Calculated properties

| formula | symmetry | system | functional | result |
|---|---|---|---|---|
| CaO4SnZn2 | C2/m | - | SevenNet-l3i5 (machine-learned potential) | polycrystalline shear modulus in the Voigt-Reuss-Hill approximation 24.77 GPa; Hill-averaged Young's modulus 67.53 GPa |
| SnV3 | P63/mmc | in the unit cell of Mn3Sn | DFT (PBEsol) | mean density of states in a window of roughly ±0.2 eV centred on E_F 1.283 states/eV per atom |
| O3ScY | P2/m | in the unit cell of LaScO3 | DFT (PBE) | ⟨d_NN⟩ 2.222 Å; average of the 7 shortest interatomic distances from the Y site 2.451 Å |
| C2SiZr | P3m1 | - | PET-MAD-S 1.6 (machine-learned potential) | polycrystalline shear modulus in the Voigt-Reuss-Hill approximation 82.29 GPa; Hill-averaged Young's modulus 211.7 GPa; stiffness matrix element C11 298.1 GPa; stiffness matrix element C12 87.20 GPa; stiffness matrix element C13 89.29 GPa; stiffness matrix element C33 361.2 GPa |
| GeSi2O6 | C2 | +0.8% uniaxial strain along [100] | DFT (PBEsol) | energy relative to the unstrained structure 0.127 meV/atom; σ (uniaxial, tension positive) 0.461 GPa |
| CuSeTeV | Pmm2 | - | WC | theoretical VBM–CBM gap 0.0 eV |
| Ba2SrTi3O9 | Amm2 | +1.6% biaxial strain in the (001) plane, other dimensions held | PET-OMAD-S (machine-learned potential) | energy relative to the unstrained structure 7.004 meV/atom; average in-plane normal stress (+ tensile, − compressive) 5.391 GPa |
| N8Nb5Ta3 | P3m1 | (0001) plane strained biaxially by -2.4%, remaining dimensions unchanged | DFT (PBE) | mean density of states in a window of roughly ±0.4 eV centred on E_F 0.096 states/eV per atom |